Computed values

Na2ZrTeO6 (space group R-3); MACE-MPA-0 (machine-learned potential); elastic constant C44 45.58 GPa; Poisson's ratio (Hill average) 0.283; longitudinal speed of sound in a polycrystal 6.386 km/s; transverse speed of sound in a polycrystal 3.516 km/s; elastic Debye temperature 502.3 K
CuRhF6 (space group R-3); r2SCAN; lattice constant a 4.848 Å; lattice constant c 13.49 Å; density 5.087 g/cm³; mean distance to the nearest neighbour 1.943 Å
Al5BNP3As2 (space group Pm), -1% biaxial strain in the (100) plane; CAM-B3LYP (remark: doubtful); computed smallest direct gap 3.502 eV
AgCu2I4 (space group P-42m), at p = 1 GPa; PBEsol; density of states within about 0.2 eV of the Fermi level 0.670 states/eV per atom
Ba3Al2In4 (space group C2/m); HSEsol; computed band gap 0.0 eV
Au5Al (space group P4/mmm), -0.8% biaxial strain in the (001) plane; MS0; volume 16 Å³ per atom
Pt2TaS6 (space group C2/m); r2SCAN; computed band gap 0.0 eV
Hf2Ni2GaBi (space group P-4m2); PBEsol; bulk modulus 136 GPa
V2Ti2O7 (space group Fd-3m), at the lattice parameters of Al2Ti2O7; LDA; computed band gap 0.0 eV
Ru6CoCu (space group Pm-3); LAK (remark: doubtful: it includes the strain energy of another functional's geometry); formation energy 0.4 eV per atom
Zn3CuO4 (space group P-43m); SevenNet-0 (machine-learned potential); formation energy -1.2 eV per atom
Cr2Ti3Hf2N7 (space group R3m); r2SCAN; volume 10 Å³ per atom